First-principles data

Q: What does HSE06 give for LaGaN2 (space group #122)?
A: The calculated minimum direct band gap is 3.24 eV, the mass density is 6.79 g cm⁻³ and the formation energy with respect to competing phases is 153 meV atom⁻¹.